{"formula": "CoKO₂", "sg": "P6₃/mmc, no. 194", "xc": "r2SCAN+U", "crystal density [g/cm³]": 4.91, "energy above the convex hull of competing phases [meV per atom]": 73, "measured": "CoKO2 (tetragonal, P4/nmm): density = 3.65 g/cm³ (powder, directly measured, not X-ray density)"}
{"formula": "MoHfAs₄", "sg": "Cm, no. 8", "xc": "r2SCAN+rVV10", "crystal density [g/cm³]": 8.75, "energy above the convex hull of competing phases [meV per atom]": 37, "atomisation energy per atom [eV per atom]": 4.70, "N(E_F) [per eV per atom]": 0.02}
{"formula": "Al₂Pd₅Pr", "sg": "I4/mmm, no. 139", "xc": "r²SCAN", "crystal density [g/cm³]": 9.22, "energy above the convex hull of competing phases [meV per atom]": -25, "N(E_F) [per eV per atom]": 0.26}
{"formula": "perovskite-type Rh₃YB", "xc": "r²SCAN", "crystal density [g/cm³]": 9.31, "energy above the convex hull of competing phases [meV per atom]": -52, "atomisation energy per atom [eV per atom]": 6.14, "N(E_F) [per eV per atom]": 0.58}
{"formula": "OsLuSi", "sg": "Pnma, no. 62", "xc": "r²SCAN", "crystal density [g/cm³]": 12.76, "energy above the convex hull of competing phases [meV per atom]": -2, "atomisation energy per atom [eV per atom]": 6.49, "N(E_F) [per eV per atom]": 0.81}
{"formula": "NiHf₂P", "sg": "P2₁/m, no. 11", "xc": "r²SCAN", "crystal density [g/cm³]": 11.53, "energy above the convex hull of competing phases [meV per atom]": -54, "atomisation energy per atom [eV per atom]": 6.23, "N(E_F) [per eV per atom]": 0.51}
{"formula": "LiAg2", "sg": "I4/mmm", "xc": "r²SCAN", "crystal density [g/cm³]": 7.62, "energy above the convex hull of competing phases [meV per atom]": 24, "atomisation energy per atom [eV per atom]": 2.55, "N(E_F) [per eV per atom]": 0.26}
{"formula": "ReTaLu₂N₆", "sg": "Pc, no. 7", "xc": "r2SCAN+rVV10", "crystal density [g/cm³]": 11.44, "energy above the convex hull of competing phases [meV per atom]": 42, "atomisation energy per atom [eV per atom]": 6.64}
{"formula": "Rh₆CeSi₄", "sg": "P6̄m2, no. 187", "xc": "r²SCAN", "crystal density [g/cm³]": 9.05, "energy above the convex hull of competing phases [meV per atom]": -44, "atomisation energy per atom [eV per atom]": 6.06, "N(E_F) [per eV per atom]": 0.37}
{"formula": "Bi₂CaK₄", "sg": "R3̄m, no. 166", "xc": "r2SCAN+rVV10", "crystal density [g/cm³]": 3.68, "energy above the convex hull of competing phases [meV per atom]": 145, "atomisation energy per atom [eV per atom]": 2.09}
{"formula": "TiScB₂Cl₂", "sg": "P3m1, no. 156", "xc": "PBEsol", "crystal density [g/cm³]": 3.51, "N(E_F) [per eV per atom]": 0.31}
{"formula": "Sr2PtH4", "sg": "I4/mmm", "xc": "r²SCAN", "crystal density [g/cm³]": 6.07, "energy above the convex hull of competing phases [meV per atom]": 3}
{"formula": "ThZnSi", "sg": "P63/mmc", "xc": "r2SCAN+rVV10", "crystal density [g/cm³]": 8.67, "energy above the convex hull of competing phases [meV per atom]": -91, "atomisation energy per atom [eV per atom]": 4.98, "N(E_F) [per eV per atom]": 0.20}
{"formula": "RhScH₃", "sg": "Pnma, no. 62", "xc": "r²SCAN", "crystal density [g/cm³]": 5.82, "energy above the convex hull of competing phases [meV per atom]": 75, "atomisation energy per atom [eV per atom]": 3.85, "N(E_F) [per eV per atom]": 0.08}
{"formula": "CrB-type CaSi", "xc": "r²SCAN", "crystal density [g/cm³]": 2.39, "energy above the convex hull of competing phases [meV per atom]": -64, "atomisation energy per atom [eV per atom]": 3.98, "N(E_F) [per eV per atom]": 0.37, "measured": "density = 2.32 g/cm³ (orthorhombic)"}
{"formula": "CuNiLi₅Si₂", "sg": "P3m1, no. 156", "xc": "r²SCAN", "crystal density [g/cm³]": 2.87, "atomisation energy per atom [eV per atom]": 3.12, "N(E_F) [per eV per atom]": 0.274}
{"formula": "Ga₅V₂", "sg": "P4/mbm, no. 127", "xc": "r2SCAN+rVV10", "crystal density [g/cm³]": 7.00, "energy above the convex hull of competing phases [meV per atom]": -88, "atomisation energy per atom [eV per atom]": 3.89, "N(E_F) [per eV per atom]": 0.19}
{"formula": "SnRhSr", "sg": "Pnma, no. 62", "xc": "PBEsol", "crystal density [g/cm³]": 7.43, "N(E_F) [per eV per atom]": 0.72}
{"formula": "MoTiP₄", "sg": "Cm, no. 8", "xc": "r²SCAN", "crystal density [g/cm³]": 4.93, "energy above the convex hull of competing phases [meV per atom]": 63, "atomisation energy per atom [eV per atom]": 4.66, "N(E_F) [per eV per atom]": 0.05}
{"formula": "Al₂Y₃La₃", "sg": "P6̄m2, no. 187", "xc": "r²SCAN", "crystal density [g/cm³]": 5.24, "energy above the convex hull of competing phases [meV per atom]": 54, "atomisation energy per atom [eV per atom]": 4.12, "N(E_F) [per eV per atom]": 1.04}
{"formula": "Pt₃CaAs", "sg": "P4/nmm, no. 129", "xc": "r²SCAN", "crystal density [g/cm³]": 12.57, "energy above the convex hull of competing phases [meV per atom]": 18, "atomisation energy per atom [eV per atom]": 5.20, "N(E_F) [per eV per atom]": 0.56}
{"formula": "VAlO₄", "sg": "P4₂/mmc, no. 131", "xc": "r²SCAN", "crystal density [g/cm³]": 3.73, "atomisation energy per atom [eV per atom]": 6.09}
{"formula": "Li2TeCl6", "sg": "P-31m", "xc": "r2SCAN+rVV10", "crystal density [g/cm³]": 2.97, "energy above the convex hull of competing phases [meV per atom]": 48, "atomisation energy per atom [eV per atom]": 2.86}
{"formula": "PtV₃O", "sg": "Pm3̄m, no. 221", "xc": "r²SCAN", "crystal density [g/cm³]": 9.59, "energy above the convex hull of competing phases [meV per atom]": 58, "atomisation energy per atom [eV per atom]": 5.69, "N(E_F) [per eV per atom]": 0.54}